DFT results

compound & symmetry & system & functional & result & experiment \\
\hline
C15H12CdN4O4 & P-1 & - & r2SCAN+SOC & spin splitting of the valence band 0.00 meV; valence-band spin-splitting coefficient α 0.00 eV Å; conduction-band spin splitting Δ$_{c}$ 0.00 meV; coefficient α of the linear-in-k spin splitting in the conduction band 0.00 eV Å & - \\
TiPtAl & P-62c & - & r2SCAN & plasma frequency 1.46 eV; root-mean-square Fermi velocity 1.67 ×10⁵ m/s; resistivity–mean free path product (ρλ) 42.1 ×10⁻¹⁶ Ω m²; ħω_p,min 1.11 eV; largest principal value of ω$_{p}$ 1.97 eV; ρλ along the most favorable axis 26.5 ×10⁻¹⁶ Ω m² & - \\
Sc$_{3}$RhPd$_{2}$ & P4/mmm & - & r2SCAN & volume per atom 17 Å³/atom & - \\
CaTa$_{4}$S$_{8}$ & P6$_{3}$/mmc & - & r2SCAN & heat of formation -1.5 eV atom⁻¹ & - \\
Cu$_{5}$Au$_{6}$In & P2/m & - & r2SCAN & V$_{zz}$(In) -4.14 ×10²¹ V/m²; quadrupole asymmetry parameter for indium 0.82; magnitude of e²qQ/h at the In site 77.3 MHz; highest pure quadrupole resonance frequency of indium 12.2 MHz & - \\
Ta$_{3}$Mo$_{2}$Ir & Cmmm & - & r2SCAN & C44 100 GPa; C55 105 GPa; C66 168 GPa & - \\
ZrCrAl & Imma & - & r2SCAN & nearest-neighbour Cr–Cr distance 2.62 Å; minimum Cr–Al interatomic distance 2.65 Å; minimum Zr–Cr interatomic distance 3.09 Å & - \\
LaMg$_{3}$Al$_{8}$ & P3m1 & - & r2SCAN & heat of formation -0.1 eV atom⁻¹ & - \\
Au7GaAl2 & C2/c & - & r2SCAN & minimum Au–Al interatomic distance 2.57 Å; minimum Au–Ga interatomic distance 2.60 Å & - \\
LaRu$_{2}$AlC & Cmcm & - & r2SCAN & lightness (L*) 77; a* coordinate in CIELAB color space 2; CIELAB b* 2; C* 2 & - \\
Sc$_{5}$Al$_{2}$Sn & I4/mcm & 119Sn Mössbauer spectroscopy & r2SCAN & δ$_{IS}$ (Sn, rel. to CaSnO$_{3}$ or SnO$_{2}$) 1.70 mm/s; ΔE$_{Q}$(Sn) 0.43 mm/s; V$_{zz}$(Sn) -5.22 ×10²¹ V/m²; quadrupole asymmetry parameter for tin 0.00 & - \\
Mn$_{2}$TiSb & Fm-3m & - & r2SCAN & C11 108 GPa; C12 96.4 GPa; C44 76.7 GPa & - \\
Ce$_{2}$SbO$_{2}$ & I4/mmm & - & r2SCAN & magnitude of e²qQ/h at the O site 0.278 MHz; highest pure quadrupole resonance frequency of oxygen 0.080 MHz & - \\
Ca2TiWO6 & P-1 & - & r2SCAN+U & electron density-of-states effective mass 1.1 m₀; effective density of states for electrons at room temperature 2.7e+19 per cm³; energy of the next same-spin conduction band above the lowest conduction band 0.35 eV; effective mass (holes) 3.5 m₀; m$_{dh}$* 7.3 m₀; 300 K effective density of valence-band states N$_{V}$ 5e+20 per cm³ & - \\
C$_{20}$H$_{30}$Cl$_{2}$O$_{2}$P$_{2}$Pt & P-1 & - & r2SCAN+SOC & spin splitting of the valence band 0.00 meV; valence-band spin-splitting coefficient α 0.00 eV Å; conduction-band spin splitting Δ$_{c}$ 0.00 meV; coefficient α of the linear-in-k spin splitting in the conduction band 0.00 eV Å & - \\
La2Si3O9 & P63/m & - & r2SCAN shifted to the HSE06 gap & photon energy hν at the 1 per micron onset of direct absorption 6.49 eV; calculated onset energy in excess of the band gap E$_{g}$ 0.38 eV; photon energy hν at the 10 per micron onset of direct absorption 7.12 eV; direct optical absorption coefficient α at λ = 589 nm 0.00 per μm; ideal solar cell efficiency η (thickness L = 0.5 μm, direct absorption) 0.0 % & - \\
La$_{3}$Ag$_{9}$Zn$_{2}$ & Immm & - & r2SCAN & width of the hyperbolic frequency range 0.00 eV; average interband dielectric loss factor ε″ over the 800–2500 nm band 46 & - \\
Bi$_{2}$MnTe$_{4}$ & R-3m & - & r2SCAN+rVV10 & splitting between the top valence band and the next same-spin band 0.03 eV & - \\
NpFeC$_{2}$ & Amm2 & - & r2SCAN & calculated band gap 0.0 eV & - \\
CuZn3 & Pmm2 & - & r2SCAN & heat of formation -0.1 eV atom⁻¹ & CuZn3 (phase not stated): formation enthalpy = -33.5 kJ/mol, or -0.0867 eV/atom (298 K) \\
ZrGe$_{2}$ & Cmcm & - & r2SCAN & g(E$_{F}$) 0.26 per eV per atom & - \\
ZrAgAu & Imm2 & - & r2SCAN & imaginary part of the dielectric constant due to interband transitions at 3 eV 10; imaginary part of the dielectric constant due to interband transitions at 5 eV 11 & - \\
SnNb$_{3}$(PO$_{4}$)$_{6}$ & R3 & - & r2SCAN & average net Bader charge per Sn atom 2.81 e; average net Bader charge per Nb atom 2.92 e; average net Bader charge per P atom 3.92 e; average net Bader charge per O atom -1.46 e & - \\
YCoSn$_{2}$ & P-1 & - & r2SCAN & minimum Co–Sn interatomic distance 2.46 Å; minimum Y–Sn interatomic distance 3.16 Å & - \\
Cs2NaUBr6 & Fm-3m & - & r2SCAN+U & magnitude of the U spin magnetic moment with spin-orbit coupling 2.67 Bohr magnetons; total spin magnetization with SOC 2.90 μB per formula unit & - \\
SrSc$_{4}$In$_{5}$ & P4/mmm & - & r2SCAN & resistivity–mean free path product along the worst axis 75.3 ×10⁻¹⁶ Ω m² & - \\
MgRhIn$_{4}$ & Pmma & - & r2SCAN & heat of formation -0.3 eV atom⁻¹ & - \\
C$_{2}$H$_{8}$NNaO$_{6}$P$_{2}$ & P-1 & - & r2SCAN+rVV10 & average atomic basin volume of sodium from Bader analysis 8.8 Å3; average atomic basin volume of carbon from Bader analysis 9.4 Å3; average atomic basin volume of phosphorus from Bader analysis 3.5 Å3; average atomic basin volume of oxygen from Bader analysis 17.7 Å3; average atomic basin volume of nitrogen from Bader analysis 11.5 Å3; average atomic basin volume of hydrogen from Bader analysis 3.6 Å3 & - \\
Ba2Pd4AuGe3 & P-4m2 & - & r2SCAN & imaginary part of the dielectric constant due to interband transitions at 0.5 eV 67; imaginary part of the dielectric constant due to interband transitions at 0.75 eV 50; imaginary part of the dielectric constant due to interband transitions at 1 eV 28; imaginary part of the dielectric constant due to interband transitions at 1.25 eV 20; imaginary part of the dielectric constant due to interband transitions at 1.5 eV 16; imaginary part of the dielectric constant due to interband transitions at 2 eV 10 & - \\
VSe & P6$_{3}$/mmc & - & r2SCAN & V$_{zz}$(V) -1.09 ×10²¹ V/m²; quadrupole asymmetry parameter for vanadium 0.16; magnitude of e²qQ/h at the V site 1.37 MHz; highest pure quadrupole resonance frequency of vanadium 0.293 MHz; V$_{zz}$(Se) 2.31 ×10²¹ V/m²; quadrupole asymmetry parameter for selenium 0.57 & - \\
Sr$_{2}$Ag$_{4}$ZnGa$_{3}$ & P-4m2 & - & r2SCAN & volume per atom 22 Å³/atom & - \\
MnCoRuGa & F-43m & - & r2SCAN & wavelength at the reflectance minimum 720 nm; R at the reflectance dip 51 % & - \\